Calculated properties

an O vacancy plus added NH near the interface between amorphous SiO2 and the amorphous InGaZnO4 beneath it (3.3 Å from interface 1 on the amorphous InGaZnO4 side) was studied in DFT (r2SCAN) (remark: one site in one model; includes a wider rearrangement of the stack; not checked against measurements), where its NH-radical binding energy (bound if >0), q = +1 before and after binding equals 3.16 eV and its NH-radical binding energy (bound if >0), q = 0 before and after binding equals 4.02 eV.